DFT results

PaFeO₄ (#141) by r²SCAN -> site magnetic moment (max.) 3.63 Bohr magnetons, μ0M 0.00 T, energy of the lowest non-ferromagnetic order relative to the ferromagnetic state -25 meV per magnetic atom